First-principles data

Q: What does PBEsol give for ordered Zr1.5Hf0.5N (Amm2)?
A: The density of states within about 0.2 eV of the Fermi energy is 0.487 states/eV per atom, the ħω_p (directional average) is 4.015 eV and the mean ρ_0 × λ over crystal directions is 14.22 10⁻¹⁶ Ω m².

Q: What does r²SCAN give for the Nb-Pd compound NbPd4 (I4/m)?
A: The softest optical mode frequency at q = 0 (negative if unstable) is 130.6 1/cm.